bare β-Si3N4(0001), reaction AlMe2* → AlMe* + Me* (further dissociation; following AlMe3 → AlMe2* + Me*; the grafted Al is bonded to three N and one Si of the surface), 1.50 nm² cell by rev-vdW-DF2//r²SCAN+rVV10 (remark: not checked against measurements; a ligand had already left the adsorbed group, unlike in the equation; a lower path may exist; the starting fragment isn't quite the equation's) → activation energy Ea 1.13 eV, activation barrier for the reverse reaction 0.91 eV
aqueous oxidation of the Si-Si bond of SiH(NH2)2-SiH3 (a cluster model of silicon-rich nitride) by H2O2, 3 additional explicit water molecules, 1 M etchant, stepwise oxidation by ωB97M-V/SMD//B3LYP-D4 (remark: this method missed its lab check; no saddle was found, so a constrained structure stands in for it) → relative electronic energy of TS1 (Si–O bond forming, separated reactants = 0) 5.8 kJ mol⁻¹
amorphous InGaO_x (In/Ga = 2/1), O atom (bonded to 3 In and 1 Ga; 3.25 Å from the defect) at interstitial H (charge -1; as a hydroxyl; nearest metals In at 2.6 Å, In at 2.8 Å, In at 2.8 Å, In at 2.8 Å and Ga at 2.8 Å) by r²SCAN (remark: such values missed their lab check; a learned potential made the glass; metals trap two of the electrons, and in HSE06 such forms are almost never as stable as charge +1; includes a lasting rearrangement of the glass) → ¹⁷O NMR quadrupolar coupling parameter C_Q -1.99 MHz, EFG asymmetry parameter η 0.36
[Ge(C₃H₂O₄)₂(H₂O)₂] = [Ge(C₃H₂O₄)₂(OH)(H₂O)]⁻ + H⁺ in aqueous solution, ligand, in any protonation state: malonate by ωB97M-V/SMD//B3LYP-D4 with no outer waters and a literature proton hydration energy (remark: this method missed its lab check; the method's mean absolute error on like measurements is 4.1 log units) → pK_a at 25 °C -6.7, standard reaction Gibbs energy at 25 °C -38.3 kJ mol⁻¹
Ru in P63/mmc, Mg-C pair (Mg on Ru's site and interstitial C), 96-site supercell, 4.51 Å apart, sharing 1 host neighbour, C beside 6 Ru by r²SCAN (remark: not checked against measurements; the interaction reaches far, so further shells and periodic images may matter) → binding energy of the complex (positive if association is favoured) 0.080 eV
GaAs(110) whose top Ga and As atoms carry one OH and one H respectively, etch step *Ga + *AsH + HCl(g) + H2O(g) → *Ga-Cl + *AsH-H + H2O(g) (HCl splitting its H-Cl bond over Ga and AsH, with H2O as the proton's relay), 1.35 nm² surface cell by r²SCAN+rVV10 (remark: the surface is metastable, as it has a lower form) → zero-point correction to the joint adsorption energy of both molecules before they react 0.17 eV, ZPVE correction to ΔE_rxn (separated products relative to separated reactants) 0.08 eV
V2N in P-31m, Sn migration by the interstitial mechanism by optB86b-vdW on r²SCAN geometries (remark: not checked against measurements) → barrier to migration parallel to the (001) plane 2.28 eV, upper bound on the migration barrier for three-dimensional diffusion 3.19 eV, transition-state solution energy of Sn, highest saddle, vs. elemental bulk Sn 9.40 eV
clean (111) surface of aluminum, C atom (in C3H9Pt; bonded to 3 H and Pt; C-Pt 2.20 Å) of reacted Pt(MeCp)Me3 (split into C3H9Pt (on Al) and C6H7 (on Al)), θ = 0.91 nm⁻² by PBEsol ΔSCF on r²SCAN+rVV10 geometries (remark: not checked against measurements; other products may be lower) → C 1s XPS chemical shift vs. C bonded to 3 H and Pt in gas-phase (MeCp)PtMe3 (adsorbate-free surface work function added) -1.34 eV